Task: estimate the transition-state theory on rev-vdW-DF2//r²SCAN+rVV10 (no better than guessing on published processes) result for the initial uptake of tetrakis(dimethylamido)hafnium after the inhibitor acetylacetone (enol) (100 Pa; a layer with a one-molecule gap in each cell wherever it stays) on clean Mo(110) surface versus an a-HfO2 surface with 6.7 OH groups per nm² (precursor supplied at 10 Pa) (remark: this method missed its lab check on sticking probabilities; first steps on ideal surfaces, not a film's selectivity; one patch of a glass that a learned potential made; the limits are for a further step that takes 1 s or no time; this approach missed its lab check on selectivity; uptake on HfO2 is rough; uptake on Mo(110) is rough).
Answer: lower limit of log_10[R_uptake(Mo(110))/R_uptake(HfO2)] at 150 °C -0.4, lower limit of log_10[R_uptake(Mo(110))/R_uptake(HfO2)] at 250 °C -0.3, upper bound for the uptake rate on Mo(110) relative to that on HfO2, as log10, at 150 °C 9.1 and upper bound for the uptake rate on Mo(110) relative to that on HfO2, as log10, at 250 °C 7.4